{"formula": "amorphous SiO2 with 4.1 OH per nm²", "case": "reaction O-H* + RuO4 → O-RuO3(OH)*, 1.45 nm² cell, gas at 10 Pa", "xc": "transition-state theory on rev-vdW-DF2//r2SCAN+rVV10", "remark": "this method missed its lab check on sticking probabilities; one patch of a glass that a learned potential made; the product can fall back, so it assumes a further step that takes 1 s; the slab has a lower form", "common logarithm of the net per-site reaction rate in s⁻¹ at 150 °C, competition from other reactions ignored": -20.4, "common logarithm of the net per-site reaction rate in s⁻¹ at 250 °C, competition from other reactions ignored": -18.8, "common logarithm of the net per-site reaction rate in s⁻¹ at 350 °C, competition from other reactions ignored": -17.7, "common logarithm of the net per-site reaction rate in s⁻¹ at 450 °C, competition from other reactions ignored": -16.9}
{"formula": "amorphous HfO2 with 6.7 OH per nm²", "case": "tetrakis(dimethylamido)hafnium adsorbed on a full inhibitor layer of 1,2,4-triazole (bound by triazole + OH* → C2H2N3* + H2O; 4.2 per nm²), 1.19 nm² cell", "xc": "rev-vdW-DF2//r2SCAN+rVV10", "remark": "not checked against measurements; one patch of a glass that a learned potential made", "E_ads of the molecule (negative = bound) [eV]": -1.13}